Calculated properties

| compound | space group | case | method | result |
|---|---|---|---|---|
| Rb2SiAs2 | Ibam | (1 0 0) surface | DFT-r2SCAN | surface energy 0.23 J/m2 |
| orthorhombic ruthenium diboride (001)/fcc copper(100) stack, fit 3 | - | - | r²SCAN+rVV10 | work of separation 3.13 J/m²; shortest distance across 2.15 Å; contact potential -0.841 eV |
| In4Co2Sc5 | Pbam | - | DFT-r2SCAN | formation energy -0.49 eV/atom |
| Pm-3m RuAl(110) on Ama2 Sr2GeSe4(010) | - | - | r²SCAN+rVV10 | shortest distance across 2.43 Å; interface dipole 1.73 eV |